At the r²SCAN+U level, rhombohedral Al$_3$CoO$_6$ in #146 shows a magnetization M of 0.0 μ_B/atom.

At the r²SCAN+rVV10 level, orthorhombic IrSr$_2$O$_5$ in #33 shows a crystal density of 6.93 g/cm^3, a ΔE vs. competing phases of -1 meV/atom and an E$_{coh}$ per atom of 5.34 eV/atom.

At the r2SCAN level, the (20-1) surface of Cr2TiS4 in C2/m shows a surface energy per unit area of 0.5 J/m2.

According to HSE06, hexagonal Ba$_3$BO$_3$As in #194 has a computed E$_g$ of 2.3 eV.

At the HSE06 level, orthorhombic VNbO$_4$ in #60 shows a computed minimum direct band gap of 1.93 eV, a crystal density of 5.38 g/cm^3 and a ΔE vs. competing phases of 54 meV/atom.

According to r2SCAN, tetragonal Fe$_9$LaSi$_4$ in #140 has an E$_f$ of -0.3 eV/atom.

At the r2SCAN level, monoclinic NbTi$_2$C in #12 shows an E$_f$ of -0.5 eV/atom.

At the r²SCAN+U level, triclinic WFeLaCaO$_6$ in #1 shows a magnetization M of 0.0 μ_B/atom.